Computed values

According to r²SCAN+D3(BJ), Na2La2SbCl5 (I4/mmm) (1 GPa) has a volume of 32 Å³ per atom.
According to PET-OMat-S (machine-learned potential), Ag9Cu (C2/m) (uniaxially strained by -1% along [001]) has a volume of 17 Å³ per atom.
At the DFT (r2SCAN) level, TaPt2Cu (P4/mmm) shows a volume of 15 Å³ per atom.
According to DFT (PBEsol), Fe5Cu3 (R-3m) has a volume of 11 Å³ per atom.